First-principles data

According to revPBE, Pt3NiSi4 (space group Pm) has a cell volume per atom of 14.8 A^3/atom.